Calculations on neutral Vac_W (site 2 of 2) in RuW3Ta4 [Pmmm, #47] (32-atom cell, from the pure elements) with HSE06 (remark: doubtful: it includes the strain energy of another functional's geometry) yield an E_f of 3.23 eV.